First-principles data

V₃MgSr₄O₁₂ (space group I4/mmm, no. 139) by r²SCAN+U shifted to the HSE06 gap → refractive index at 589 nm (across c) 2.71, refractive index at 589 nm (along c) 2.54
Al₄Ni₁₃Sb₂Si₂O₂₈ (space group C2/m, no. 12) by r²SCAN+U → electrons per atom (filled shells, Sb 5p) 1.1, band centre from the valence band top (filled shells, Sb 5p) -5.24 eV, electrons per atom (filled shells, Si 3p) 0.9, band centre from the valence band top (filled shells, Si 3p) -5.27 eV, electrons per atom (filled shells, O 2p) 5.2, band centre from the valence band top (filled shells, O 2p) -3.49 eV
Ru₂Sc₃Ge (space group P4/mmm, no. 123) by r2SCAN meta-GGA → volume 17.0 Å³ per atom
USr₂Tl₃Te₆ (space group C2/m, no. 12) by r²SCAN+rVV10 → formation energy -1.06 eV per atom